Computed values

Crystal	Space group	System	Functional	Result
RuSi2	Cmce	mobile electrons	HSE06+SOC	highest power factor over relaxation time (300 K) 9.9 ×10¹⁰ W/(m K² s); highest power factor over relaxation time (600 K) 28 ×10¹⁰ W/(m K² s); highest power factor over relaxation time (900 K) 43 ×10¹⁰ W/(m K² s)
InSbS	Cm	mobile electrons	HSE06+SOC	highest power factor over relaxation time (with a coefficient of at least 100 microvolt per K, 300 K) 4.0 ×10¹⁰ W/(m K² s); highest power factor over relaxation time (with a coefficient of at least 100 microvolt per K, 600 K) 21 ×10¹⁰ W/(m K² s); highest power factor over relaxation time (with a coefficient of at least 100 microvolt per K, 900 K) 52 ×10¹⁰ W/(m K² s)